DFT results

According to r²SCAN+rVV10, VP (10-10) [P63/mmc] grown on Bi2Te3 (0001) [R-3m] has a minimum interfacial distance of 2.54 Å and an interface dipole barrier of 0.179 eV.

At the r²SCAN+rVV10 level, Au (111) [Fm-3m] grown on Ca2SnO4 (010) [Pbam] shows a minimum interfacial distance of 2.40 Å and an interface dipole barrier of 2.26 eV.

According to r²SCAN+rVV10, ZnS (110) [F-43m] grown on MgSc2S4 (110) [Fd-3m] has a minimum interfacial distance of 2.28 Å.

At the r²SCAN+rVV10 level, NiSi2 (110) [Fm-3m] grown on SiC2N4 (110) [Pn-3m] shows a minimum interfacial distance of 1.87 Å and an interface dipole barrier of 0.375 eV.

At the r²SCAN+rVV10 level, SrMg2Bi2 (0001) [P-3m1] grown on SiO2 (10-11) [P3221], coincidence cell 3 shows a minimum interfacial distance of 1.84 Å.

According to r²SCAN+rVV10, I4/mmm WSi2(110) on Cmc21 SrBi2Ta2O9(100) has a minimum interfacial distance of 1.73 Å and an interface dipole barrier of 0.789 eV.

According to r²SCAN+rVV10, Ti3AlN (111) [Pm-3m] grown on ScAlN2 (100) [Pmc21] [wurtzite (11-20)] has a minimum interfacial distance of 2.18 Å and an interface dipole barrier of 0.733 eV.

At the r²SCAN+rVV10 level, TiSi2 (010) [Cmcm] grown on Ge4As2Te7 (0001) [R-3m], coincidence cell 2 shows a minimum interfacial distance of 2.69 Å and an interface dipole barrier of -0.161 eV.

At the r²SCAN+rVV10 level, Al (110) [Fm-3m] grown on SrMoO4 (001) [I41/a], coincidence cell 2 shows a minimum interfacial distance of 1.82 Å and an interface dipole barrier of 0.610 eV.

According to r²SCAN+rVV10, Pm-3m LuPd(110) on C2/m Lu2Si2O7(010), fit 4 has a minimum interfacial distance of 2.07 Å and an interface dipole barrier of 1.86 eV.

At the r²SCAN+rVV10 level, Nb2Se3 (10-1) [P21/m] grown on Ga2AsP (100) [P-4m2] [zincblende (110)] shows a minimum interfacial distance of 2.55 Å and an interface dipole barrier of 0.0523 eV.

According to r²SCAN+rVV10, Al (110) [Fm-3m] grown on CoAl2O4 (110) [Fd-3m] has a minimum interfacial distance of 1.73 Å and an interface dipole barrier of -0.534 eV.

According to r²SCAN+rVV10, NbP (101) [I41md] grown on RuP2 (001) [Pnnm] has a minimum interfacial distance of 2.24 Å and an interface dipole barrier of -0.455 eV.

At the r²SCAN+rVV10 level, InSb (110) [F-43m] grown on Y2Ge2O7 (001) [P43212], coincidence cell 3 shows a minimum interfacial distance of 2.25 Å.

At the r²SCAN+rVV10 level, Ru (10-10) [P63/mmc] grown on SrBi2Ta2O9 (110) [Cmc21] shows a minimum interfacial distance of 2.04 Å and an interface dipole barrier of 0.648 eV.

According to r²SCAN+rVV10, Pnma Co2Si(001) on Pnma Ba3GeO(010) has a minimum interfacial distance of 1.70 Å and an interface dipole barrier of 2.72 eV.

At the r²SCAN+rVV10 level, Au (110) [Fm-3m] grown on Mg3BN3 (10-12) [P63/mmc] shows a minimum interfacial distance of 2.10 Å and an interface dipole barrier of 0.0710 eV.

According to r²SCAN+rVV10, Os (0001) [P63/mmc] grown on SiC2N4 (111) [Pn-3m] has a minimum interfacial distance of 2.17 Å.

According to r²SCAN+rVV10, TiAl (101) [P4/mmm] grown on SrMg2As2 (0001) [P-3m1], coincidence cell 3 has a minimum interfacial distance of 2.67 Å and an interface dipole barrier of 1.58 eV.

According to r²SCAN+rVV10, Fm-3m YSe(100) on P43212 Cu2S(101) has a minimum interfacial distance of 2.63 Å and an interface dipole barrier of -1.35 eV.

At the r²SCAN+rVV10 level, NdAlO3 (10-14) [R-3c] grown on SiO2 (10-10) [P3221] shows a minimum interfacial distance of 1.59 Å.

At the r²SCAN+rVV10 level, ZrSi2 (001) [Cmcm] grown on ZrSiO4 (110) [I41/amd] shows a minimum interfacial distance of 1.80 Å and an interface dipole barrier of 0.258 eV.

At the r²SCAN+rVV10 level, LaGa2 (0001) [P6/mmm] grown on GaSe (0001) [P63/mmc] shows a minimum interfacial distance of 2.97 Å and an interface dipole barrier of -1.08 eV.

At the r²SCAN+rVV10 level, P21/c MoO2(100) on Pmc21 ScAlN2(100) [wurtzite (11-20)] shows a minimum interfacial distance of 2.05 Å and an interface dipole barrier of 2.12 eV.